First-principles data

Ba2ZnSn (Fm-3m), Sr substituting for Ba, 1 in 16
functional: GAM
substitution energy E_sub: -0.01 eV